1. La4Zn2In [R-3m], neutral La-on-Zn antisite, 28-atom cell, from the pure elements: HSE06 (remark: doubtful: it includes the strain energy of another functional's geometry) formation enthalpy 1.43 eV